First-principles data

LDA run on In3Ga3Al2Sb8 (space group Cm, monoclinic), Ge_Ga center (site 1 of 3), substituted fraction x = 1/9 (remark: doubtful: it includes the strain energy of another functional's geometry) finished: substitution energy = 0.86 eV
r2SCAN run on Hf3Si2 (space group P4/mbm, tetragonal), Li_Si center, substituted fraction x = 1/12 finished: substitution energy = 3.11 eV
optPBE-vdW run on 2H-silver aluminium oxide, Nb_Al center, substituted fraction x = 1/8 finished: substitution energy = 3.10 eV
HSE06 run on vanadium(II) selenide (space group Cmcm, orthorhombic), Na_V center, substituted fraction x = 1/16 (remark: doubtful: it includes the strain energy of another functional's geometry) finished: substitution energy = 1.71 eV
r2SCAN+D3(BJ) run on VTeSe4 (space group C2/m), Sb substituting for Te, 1 in 6 finished: substitution energy = -0.74 eV
PBEsol run on CdHg3SeTe3 (space group Amm2, orthorhombic), Cu_Hg center (next to 1 Se and 3 Te), substituted fraction x = 1/12 finished: substitution energy = 0.45 eV
PBEsol run on Cu2Sb-type MnAlGe (space group P4/nmm), Si substituting for Ge, 1 in 8 finished: substitution energy = -0.33 eV
r2SCAN run on W3SnS4Se4 (space group Pm, monoclinic), As_S center (site 1 of 4), substituted fraction x = 1/8 (remark: doubtful: it includes the strain energy of another functional's geometry) finished: substitution energy = 1.84 eV
rVV10 run on skippenite (Bi2Se2Te) (space group R-3m), Ge substituting for Te, 1 in 7 finished: substitution energy = 2.11 eV
LDA run on Ti6Rh7Al16 (space group Fm-3m, cubic), Cd_Al center (9-fold site), substituted fraction x = 1/16 (remark: doubtful: it includes the strain energy of another functional's geometry) finished: substitution energy = 1.91 eV
PBEsol run on Ta2N (space group P-31m), S substituting for N (site 2 of 2), 1 in 9 finished: substitution energy = 3.08 eV
r2SCAN+SOC run on Ba2Ga3Si (space group P-6m2, hexagonal), Cu_Si center, substituted fraction x = 1/4 (remark: doubtful: it includes the strain energy of another functional's geometry) finished: substitution energy = 0.73 eV
LDA run on SnGe6Se3Te4 (space group Cm, monoclinic), In_Sn center, substituted fraction x = 1/4 (remark: doubtful: it includes the strain energy of another functional's geometry) finished: substitution energy = 0.12 eV
HSE06 run on LiTl2SbCl6 (space group C2/m, monoclinic), Ge_Sb center, substituted fraction x = 1/4 finished: substitution energy = 0.82 eV
SevenNet-0 (machine-learned potential) run on Sr3NbTi2O9 (space group P-3m1, trigonal), S_O center (next to 2 Ti), substituted fraction x = 1/27 finished: substitution energy = 3.35 eV
BEEF-vdW run on gray tin (elemental tin), Mg_Sn center, substituted fraction x = 1/32 finished: substitution energy = 0.65 eV
r2SCAN+rVV10 run on α-nickel(II) molybdate (space group C2/m, monoclinic), Au_Mo center (site 2 of 2), substituted fraction x = 1/4 finished: substitution energy = 11.02 eV
PBEsol run on RbMnI3 (space group P6_3/mmc, hexagonal), Al_Mn center, substituted fraction x = 1/6 finished: substitution energy = 0.28 eV
r2SCAN run on Li2O (space group Fm-3m), Se substituting for Li, 1 in 16 finished: substitution energy = 5.50 eV
r2SCAN run on CaB2C2 (space group I4/mcm, tetragonal), Y_Ca center, substituted fraction x = 1/8 finished: substitution energy = -0.69 eV
r2SCAN run on δ-WN (space group P-6m2), As substituting for N, 1 in 18 (remark: doubtful) finished: substitution energy = 3.20 eV
AM05 run on AlSb (space group F-43m), Au substituting for Al, 1 in 27 (remark: doubtful: it includes the strain energy of another functional's geometry) finished: substitution energy = 1.11 eV
OFR2 run on Ta2RuCo5 (space group Cmmm, orthorhombic), Zr_Ta center, substituted fraction x = 1/8 (remark: doubtful: it includes the strain energy of another functional's geometry) finished: substitution energy = 0.33 eV
PBEsol run on TiPd9Al2 (space group P4/mmm, tetragonal), Pt_Pd center (site 3 of 4), substituted fraction x = 1/36 finished: substitution energy = -0.11 eV
r2SCAN+rVV10 run on TaCrGa (space group C2/m, monoclinic), Fe_Cr center, substituted fraction x = 1/12 (remark: doubtful) finished: substitution energy = -1.07 eV
r2SCAN run on V2Mn3CoSi2 (space group R3m), Ga substituting for Co, 1 in 4 finished: substitution energy = 2.09 eV
PET-OMat-S (machine-learned potential) run on Pd2TlSe3 (space group P-3m1, trigonal), Cu_Pd center (6-fold site), substituted fraction x = 1/12 finished: substitution energy = 0.99 eV
PBEsol run on BaSr4Zn (space group P4/mmm, tetragonal), In_Zn center, substituted fraction x = 1/4 (remark: doubtful) finished: substitution energy = -0.67 eV
LDA run on Ga3Al4PAs6 (space group Cm, monoclinic), Si_Ga center (next to 2 As and 2 P), substituted fraction x = 1/6 (remark: doubtful: it includes the strain energy of another functional's geometry) finished: substitution energy = 1.19 eV
HSE06 run on Zr4PtGa3 (space group Pmm2, orthorhombic), Pd_Pt center, substituted fraction x = 1/4 finished: substitution energy = 0.99 eV
PBEsol run on Sc4CSn2 (space group I4/mmm, tetragonal), Si_C center, substituted fraction x = 1/5 finished: substitution energy = 2.31 eV
SOGGA11 run on Ag4Zn2Al (space group Cmmm), In substituting for Al, 1 in 4 (remark: doubtful: it includes the strain energy of another functional's geometry) finished: substitution energy = 0.26 eV